aqueous-phase deprotonation reaction C₅H₁₀NO₂⁺ → C₅H₉NO₂ + H⁺, ligand, in any protonation state: L-prolinate; DLPNO-CCSD(T)/CBS//B3LYP-D4 plus ωB97M-V/SMD solvation with no outer waters and a literature proton hydration energy (remark: the same calculation in ωB97M-V/SMD missed its lab check; the method's mean absolute error on like measurements is 3.2 log units); negative base-10 logarithm of the acid dissociation constant at 25 °C: 2.4
gas-phase bond fission of IrH₂Cl yielding IrHCl + H; PBE0-D3(BJ)//ωB97X-D3(BJ) (remark: not checked against measurements); bond dissociation energy at 0 K: 3.03 eV